{"formula": "Ruddlesden-Popper form of Ca3Ti2O7", "case": "(001) film at 0% biaxial strain, space group Cmc21, the ideal Ruddlesden-Popper cell's axes a ≤ b, single domain at 0 K and fixed strain", "xc": "LDA", "remark": "the same calculation in r2SCAN+rVV10 missed its lab check; the cell is polar, so this may be a frozen ferroelectric's response", "minimum principal static relative permittivity": 24.7, "second-largest principal static dielectric constant": 75.5, "ε_static (largest eigenvalue)": 83.7}
{"formula": "rock-salt MgO with 3 Be for Mg in 16 formula units", "case": "lowest arrangement found, stress-free, space group Cm, pseudocubic axes a ≤ b ≤ c, single domain at 0 K and fixed strain", "xc": "LDA", "remark": "the same calculation in r2SCAN+rVV10 missed its lab check; r2SCAN+rVV10 misses the rise in permittivity seen in real (Be,Mg)O films", "minimum principal static relative permittivity": 8.74, "second-largest principal static dielectric constant": 9.13, "ε_static (largest eigenvalue)": 9.64}
{"formula": "TiO2/SiO2 superlattice (rutile phase, (100) stacking)", "case": "1 and 1 cation planes in turn, stress-free, space group Cmmm, the ideal rutile cell's axes, single domain at 0 K and fixed strain", "xc": "PBEsol", "remark": "the same calculation in r2SCAN+rVV10 missed its lab check; undoped rutile TiO2 comes out much too soft", "minimum principal static relative permittivity": 20.7, "second-largest principal static dielectric constant": 34.1, "ε_static (largest eigenvalue)": 422}
{"formula": "Zr-substituted perovskite BaTiO3 (6 Zr on Ti sites per 8 formula units)", "case": "one quasi-random cell, stress-free, space group Cmc21, pseudocubic axes a ≤ b ≤ c, single domain at 0 K and fixed strain", "xc": "LDA", "remark": "the same calculation in r2SCAN+rVV10 missed its lab check; the cell is polar, so this may be a frozen ferroelectric's response", "minimum principal static relative permittivity": 44.3, "second-largest principal static dielectric constant": 85.4, "ε_static (largest eigenvalue)": 95.8}
{"formula": "TiO2:Ge (rutile, 1 Ge_Ti in 8 f.u.)", "case": "(001) film at -2% biaxial strain, space group C2/m, the ideal rutile cell's axes a ≤ b, single domain at 0 K and fixed strain", "xc": "LDA", "remark": "the same calculation in r2SCAN+rVV10 missed its lab check; undoped rutile TiO2 comes out much too soft", "minimum principal static relative permittivity": 97.9, "second-largest principal static dielectric constant": 127, "ε_static (largest eigenvalue)": 191}
{"formula": "4-formula-unit perovskite SrTiO3 cell containing 1 Zn and 2 Ta in place of Ti atoms", "case": "lowest arrangement found, stress-free, space group P1, pseudocubic axes a ≤ b ≤ c, single domain at 0 K and fixed strain", "xc": "r2SCAN+rVV10 with PBEsol's Born charges and ε∞", "remark": "this method missed its lab check; a very soft mode makes the permittivity uncertain along one axis; functionals disagree over twofold along one direction; functionals disagree on whether it's polar; the cell is polar, so this may be a frozen ferroelectric's response; omits the quantum motion that keeps real SrTiO3 non-polar", "minimum principal static relative permittivity": 256, "second-largest principal static dielectric constant": 317, "ε_static (largest eigenvalue)": 1600}
{"formula": "perovskite SrHfO3", "case": "stress-free, space group Pnma, pseudocubic axes a ≤ b ≤ c, single domain at 0 K and fixed strain", "xc": "PBEsol", "minimum principal static relative permittivity": 27.6, "second-largest principal static dielectric constant": 31.0, "ε_static (largest eigenvalue)": 31.4}
{"formula": "perovskite SrSnO3", "case": "(001) film at +2% biaxial strain, space group Pnma, pseudocubic axes a ≤ b, single domain at 0 K and fixed strain", "xc": "r2SCAN+rVV10 with PBEsol's Born charges and ε∞", "remark": "not checked against measurements", "minimum principal static relative permittivity": 15.5, "second-largest principal static dielectric constant": 16.1, "ε_static (largest eigenvalue)": 20.8}
{"formula": "CdSnO3 with the perovskite structure", "case": "stress-free, space group Pnma, pseudocubic axes a ≤ b ≤ c, single domain at 0 K and fixed strain", "xc": "r2SCAN+rVV10 with PBEsol's Born charges and ε∞", "minimum principal static relative permittivity": 14.8, "second-largest principal static dielectric constant": 15.6, "ε_static (largest eigenvalue)": 44.1}
{"formula": "perovskite SrTiO3 with 1 Ba for Sr in 4 formula units", "case": "(001) film at +3% biaxial strain, space group Pm, pseudocubic axes a ≤ b, single domain at 0 K and fixed strain", "xc": "PBEsol", "remark": "the same calculation in r2SCAN+rVV10 missed its lab check; for one orientation of the dopants; the cell is polar, so this may be a frozen ferroelectric's response; omits the quantum motion that keeps real SrTiO3 non-polar", "minimum principal static relative permittivity": 27.5, "second-largest principal static dielectric constant": 58.2, "ε_static (largest eigenvalue)": 68.1}
{"formula": "Sr-doped rock-salt MgO (4 Sr replacing Mg in 16 formula units)", "case": "one quasi-random cell, stress-free, space group Cm, pseudocubic axes a ≤ b ≤ c, single domain at 0 K and fixed strain", "xc": "PBEsol", "remark": "the same calculation in r2SCAN+rVV10 missed its lab check; a very soft mode makes the permittivity uncertain along one axis; the cell is polar, so this may be a frozen ferroelectric's response; its symmetry isn't settled; r2SCAN+rVV10 misses the rise in permittivity seen in real (Be,Mg)O films", "minimum principal static relative permittivity": 23.5, "second-largest principal static dielectric constant": 43.6, "ε_static (largest eigenvalue)": 301}
{"formula": "a (110) superlattice of rutile TiO2 and SnO2", "case": "1 and 1 cation planes in turn, stress-free, space group Pm, the ideal rutile cell's axes a ≤ b, single domain at 0 K and fixed strain", "xc": "PBEsol", "remark": "the same calculation in r2SCAN+rVV10 missed its lab check; the cell is polar, so this may be a frozen ferroelectric's response; undoped rutile TiO2 comes out much too soft", "minimum principal static relative permittivity": 18.8, "second-largest principal static dielectric constant": 24.6, "ε_static (largest eigenvalue)": 97.7}
{"formula": "Zr-substituted perovskite SrTiO3 (1 Zr on Ti sites per 4 formula units)", "case": "(110) film at 0% biaxial strain, space group P1, pseudocubic axes a ≤ b, single domain at 0 K and fixed strain", "xc": "PBEsol", "remark": "the same calculation in r2SCAN+rVV10 missed its lab check; a very soft mode makes the permittivity uncertain normal to the film; for one orientation of the dopants; the cell is polar, so this may be a frozen ferroelectric's response; omits the quantum motion that keeps real SrTiO3 non-polar", "minimum principal static relative permittivity": 52.6, "second-largest principal static dielectric constant": 76.0, "ε_static (largest eigenvalue)": 93.1}
{"formula": "TiO2:Zr (rutile, 1 Zr_Ti in 8 f.u.)", "case": "(110) film clamped to the lattice of RuO2, space group P1, the ideal rutile cell's axes a ≤ b, single domain at 0 K and fixed strain", "xc": "r2SCAN+rVV10 with PBEsol's Born charges and ε∞", "remark": "this method missed its lab check; a very soft mode makes the permittivity uncertain normal to the film; functionals give different space groups; for one orientation of the dopants; the cell is polar, so this may be a frozen ferroelectric's response; undoped rutile TiO2 comes out much too soft", "minimum principal static relative permittivity": 214, "second-largest principal static dielectric constant": 260, "ε_static (largest eigenvalue)": 1410}
{"formula": "LaLuO3 with the perovskite structure", "case": "stress-free, space group Pnma, pseudocubic axes a ≤ b ≤ c, single domain at 0 K and fixed strain", "xc": "r2SCAN+rVV10 with PBEsol's Born charges and ε∞", "minimum principal static relative permittivity": 25.9, "second-largest principal static dielectric constant": 29.0, "ε_static (largest eigenvalue)": 32.4}
{"formula": "rutile TiO2 with 1 Al for Ti and 1 interstitial H in 8 formula units", "case": "lowest arrangement found, (101) film clamped to the lattice of RuO2, space group P1, the ideal rutile cell's axes, single domain at 0 K and fixed strain", "xc": "r2SCAN+rVV10 with PBEsol's Born charges and ε∞", "remark": "this method missed its lab check; for one orientation of the dopants; undoped rutile TiO2 comes out much too soft", "minimum principal static relative permittivity": 65.4, "second-largest principal static dielectric constant": 116, "ε_static (largest eigenvalue)": 127}
{"formula": "rutile-phase TiO2", "case": "(101) film at -3% biaxial strain, space group P21/c, the ideal rutile cell's axes, single domain at 0 K and fixed strain", "xc": "LDA", "remark": "the same calculation in r2SCAN+rVV10 missed its lab check; undoped rutile TiO2 comes out much too soft", "minimum principal static relative permittivity": 120, "second-largest principal static dielectric constant": 129, "ε_static (largest eigenvalue)": 248}
{"formula": "KNbO3 with the perovskite structure", "case": "(001) film at +1% biaxial strain, space group Amm2, pseudocubic axes a ≤ b, single domain at 0 K and fixed strain", "xc": "LDA", "remark": "the same calculation in r2SCAN+rVV10 missed its lab check; functionals disagree over twofold along one direction; the cell is polar, so this may be a frozen ferroelectric's response", "minimum principal static relative permittivity": 29.4, "second-largest principal static dielectric constant": 43.7, "ε_static (largest eigenvalue)": 198}
{"formula": "TiO2:Al (rutile, 2 Al_Ti + 1 V_O in 8 f.u.)", "case": "lowest arrangement found, (110) film at 0% biaxial strain, space group Cm, the ideal rutile cell's axes a ≤ b, single domain at 0 K and fixed strain", "xc": "r2SCAN+rVV10 with PBEsol's Born charges and ε∞", "remark": "this method missed its lab check; undoped rutile TiO2 comes out much too soft", "minimum principal static relative permittivity": 28.0, "second-largest principal static dielectric constant": 30.2, "ε_static (largest eigenvalue)": 67.8}
{"formula": "TiO2:Hf (rutile, 2 Hf_Ti in 8 f.u.)", "case": "one quasi-random cell, stress-free, space group P1, the ideal rutile cell's axes a ≤ b, single domain at 0 K and fixed strain", "xc": "PBEsol", "remark": "the same calculation in r2SCAN+rVV10 missed its lab check; the cell is polar, so this may be a frozen ferroelectric's response; undoped rutile TiO2 comes out much too soft", "minimum principal static relative permittivity": 73.7, "second-largest principal static dielectric constant": 86.7, "ε_static (largest eigenvalue)": 107}
{"formula": "(La, Al) co-substituted perovskite CaTiO3 (2 La on Ca sites and 2 Al on Ti sites per 8 formula units)", "case": "one quasi-random cell, stress-free, space group P1, pseudocubic axes a ≤ b ≤ c, single domain at 0 K and fixed strain", "xc": "r2SCAN+rVV10 with PBEsol's Born charges and ε∞", "remark": "this method missed its lab check; the perovskite cell's tilts and polarity may come from its cation order; the cell is polar, so this may be a frozen ferroelectric's response; r2SCAN+rVV10 overestimates undoped CaTiO3's permittivity", "minimum principal static relative permittivity": 76.3, "second-largest principal static dielectric constant": 82.6, "ε_static (largest eigenvalue)": 103}
{"formula": "rutile-phase TiO2", "case": "(110) film strained 50% of the way to the lattice of RhO2, space group Cmm2, the ideal rutile cell's axes a ≤ b, single domain at 0 K and fixed strain", "xc": "PBEsol", "remark": "the same calculation in r2SCAN+rVV10 missed its lab check; functionals disagree on how polar it is; the cell is polar, so this may be a frozen ferroelectric's response; undoped rutile TiO2 comes out much too soft", "minimum principal static relative permittivity": 150, "second-largest principal static dielectric constant": 224, "ε_static (largest eigenvalue)": 295}
{"formula": "Ga/V co-substituted rutile TiO2 (1 Ga and 1 V per 8 f.u., each replacing one Ti)", "case": "lowest arrangement found, stress-free, space group P1, the ideal rutile cell's axes a ≤ b, single domain at 0 K and fixed strain", "xc": "PBEsol", "remark": "the same calculation in r2SCAN+rVV10 missed its lab check; the cell is polar, so this may be a frozen ferroelectric's response; undoped rutile TiO2 comes out much too soft", "minimum principal static relative permittivity": 52.1, "second-largest principal static dielectric constant": 62.3, "ε_static (largest eigenvalue)": 81.8}
{"formula": "perovskite KTaO3", "case": "(001) film at +1% biaxial strain, space group Amm2, pseudocubic axes a ≤ b, single domain at 0 K and fixed strain", "xc": "PBEsol", "remark": "the same calculation in r2SCAN+rVV10 missed its lab check; the cell is polar, so this may be a frozen ferroelectric's response; the soft mode is very sensitive to the pseudopotentials", "minimum principal static relative permittivity": 82.4, "second-largest principal static dielectric constant": 93.5, "ε_static (largest eigenvalue)": 115}